First-principles data

According to RPBE ΔSCF on r2SCAN+rVV10 geometries, an N atom (in C6H20N3Sn, which has no bond to the surface; bonded to 2 C and Sn) of reacted Sn(NMe2)4 (split into C6H20N3Sn (with H2 from the slab, with no bond to the surface) and C2H7N (with H from the slab, with no bond to the surface)) on O-terminated TiN(111) (1 ML of O on the sites of the next N layer, with H on one third of the O atoms) (areal coverage of 1.08 per square nanometer) (remark: its lab check passed, but had no case like this; an idealized termination; other products may be lower; the hole is probably overscreened in this small cell; a charge-transfer final state, so the main line may lie higher) has a N 1s core-level binding energy relative to E_F (calibrated against one experimental peak) of 398.65 eV and a N 1s CLS relative to the substrate component of 1.44 eV.

According to harmonic transition-state theory on optB88-vdW//rev-vdW-DF2, the surface reaction CH3C(CH)O(ads) + O(ads) → CH3C(C)O(ads) + OH(ads) on Ru(10-15) (remark: the same calculation in rev-vdW-DF2 missed its lab check on barriers) has a log10 of the forward reaction rate per site in s⁻¹ at unit coverages and 200 °C of 0.8, a log10 of the forward reaction rate per site in s⁻¹ at unit coverages and 300 °C of 3.0, a log10 of the forward reaction rate per site in s⁻¹ at unit coverages and 400 °C of 4.6 and a log10 of the reverse rate coefficient in s⁻¹ per surface site at 300 °C, for unit coverages of the reacting species of -0.7.

At the scalar-relativistic ωB97M-V level, an isolated pair of neutral Cr and Tc atoms (lowest electronic state found, head-on collision, by centre-of-mass energy) (remark: not checked against measurements) shows a turning-point distance for a collision energy of 1 eV of 1.612 Å, a turning-point distance for a collision energy of 3 eV of 1.515 Å, a turning-point distance for a collision energy of 10 eV of 1.369 Å, a turning-point distance for a collision energy of 30 eV of 1.205 Å, a turning-point distance for a collision energy of 100 eV of 0.991 Å and a turning-point distance for a collision energy of 300 eV of 0.794 Å.

According to r2SCAN-D4/SMD//B3LYP-D4 with no outer waters, the aqueous conversion of [Fe(CH2N5)(H2O)5]⁺ (octahedral, quintet, ligand bound by 1 ring N) to [Fe(CH2N5)(H2O)4]⁺ (trigonal bipyramidal, quintet, ligand bound by 1 ring N) (balanced by liquid water; ligand, in any protonation state: 5-aminotetrazolate) (remark: not checked against measurements) has a standard ΔG at 25 °C of 11.2 kJ/mol.

At the HSE06 on r2SCAN geometries level, an H atom (of a hydroxyl; nearest O at 0.976 and 1.84 Å; its O has Ga at 1.98 Å (which has 5 O), In at 2.29 Å (5 O), In at 2.57 Å (4 O)) at interstitial H (charge -1; as a hydroxyl; nearest metals Ga at 2.6 Å, Ga at 2.6 Å, In at 2.8 Å, Ga at 3.1 Å and Ga at 3.1 Å) in amorphous InGaO_x (In/Ga = 1/5) (remark: such values missed their lab check, which had only other elements; a learned potential made the glass; metals trap two of the electrons, and in HSE06 such forms are almost never as stable as charge +1) shows a quadrupolar coupling C_Q(²H) of 0.258 MHz and an electric field gradient asymmetry parameter of 0.04.

According to r2SCAN ΔSCF on r2SCAN+rVV10 geometries, a C atom (in CH3In; bonded to 3 H and In) of reacted InMe3 (split into CH3In (on Ge) and 2 × CH3 (on Si)) on hydrogen-passivated Si0.5Ge0.5(100)-2×1 surface (one H on each dimer atom) (areal coverage of 0.82 per square nanometer) (remark: not checked against measurements; one random arrangement of the alloy; other products may be lower) has an E_B(C 1s) − E_B(C 1s, C bonded to 3 H and In in gas-phase InMe3) of -1.04 eV, an initial-state part of the C 1s shift (relative to C bonded to 3 H and In in gaseous InMe3) of 0.84 eV and a final-state (screening) part of the C 1s shift (relative to C bonded to 3 H and In in gaseous InMe3) of -1.88 eV.

At the r2SCAN ΔSCF on HSE06 geometries level, a Hf atom (bonded to 7 O at 2.05 to 2.37 Å; 5.8 Å into the amorphous HfO2 from the interface) in a stack of amorphous HfO2 on amorphous In3GaZn2O8 (remark: atoms' shifts narrowly missed their lab check; one small model of the interface; the frozen core made Hf's shifts 21% too large in test molecules) shows a core-level shift (CLS) of Hf 4f from its mean binding energy at interior sites of the amorphous HfO2 of 0.17 eV.

At the HISS + transition-state theory with r2SCAN prefactors level, an O vacancy in amorphous Ga-Zn oxide (Ga:Zn = 1:5) (mean over sites) (remark: a learned potential made the glass; not checked against measurements) shows a log10 k_hop(100 °C) in s⁻¹, minimum-E_m vacancy jump, vacancy charge +2 of 1.3, a log10 k_hop(250 °C) in s⁻¹, minimum-E_m vacancy jump, vacancy charge +2 of 4.7 and a log10 k_hop(400 °C) in s⁻¹, minimum-E_m vacancy jump, vacancy charge +2 of 6.5.